Computed values

According to HISS, the titanium-vacancy pair (Ti_{Si}–V_{N}) in beta-silicon nitride (N site with 3 Si ligands, mean bond length 1.74 Å, net spin moment 0 μB when the charge is -1 and 1 μB when it is -2, metastable geometry at charge -1) (remark: such values missed their lab check) has a vertical PL energy, conduction band electron captured by the defect at q = -1 of 1.88 eV, an E_abs for electron photoemission to the conduction band from q = -2 (vertical) of 3.14 eV, an Eem for hole capture at q = -2 (vertical, if radiative) of 3.48 eV and an optical ionization energy (vertical) for hole detrapping from charge -1 of 4.75 eV.

At the HSE06 on r²SCAN geometries level, an In atom (bonded to 6 O; 3.62 Å from the defect) at an O vacancy holding two H (charge 0; as two H on metals; the missing O was bonded to 1 In and 2 Ga; nearest metals Ga at 2.0 Å, Ga at 2.1 Å, In at 2.4 Å, In at 2.9 Å and Ga at 3.6 Å) in amorphous In-Ga-O with In:Ga = 2:1 (remark: such values missed their lab check, which had only other elements; a learned potential made the glass; the sign means little, as η is near 1) shows a ¹¹⁵In nuclear quadrupole coupling constant (C_Q) of -247 MHz.